At the MACE-MPA-0 (machine-learned potential) level, InAl2Sb3 [#44] (+2.25% [010]/[100] shear strain) shows a strain energy of 0.688 meV per atom and a σ_shear of 0.308 GPa.